DFT results

Crystal, System, Method, Remark, Result
"freestanding (110)-oriented HfO2 thin film 8 cation layers thick, cut from the ferroelectric orthorhombic Pca2_1 phase", "polar axis: c, biaxial strain: +1.5%, adsorbates: none", HSE06 on r²SCAN+rVV10 geometries, not checked against measurements, "surface energy (mean of both faces, relative to the equally strained crystal) 1.59 J/m²; energy relative to the bulk monoclinic (P21/c) phase without strain 555.1 meV per cation; energy of the equally strained crystal that it was cut from relative to the bulk monoclinic (P21/c) phase without strain 89.6 meV per cation; magnitude of the difference between its faces' vacuum levels 0.00 eV"
"freestanding (011)-oriented ZrO2 thin film 4 cation layers thick, cut from the ferroelectric orthorhombic Pca2_1 phase", "polar axis ∥ c, H2O adsorbed on both sides (3 per side per 38 Å² cell), the positive side losing 1 H⁺ per cell to the negative side", LDA on r²SCAN+rVV10 geometries, not checked against measurements, "surface energy (mean of both faces, relative to the crystal and free H2O at 0 K) -0.51 J/m²; energy relative to the bulk monoclinic (P21/c) phase and free H2O at 0 K -258.4 meV per cation; energy of the crystal that it was cut from relative to the bulk monoclinic (P21/c) phase 40.1 meV per cation"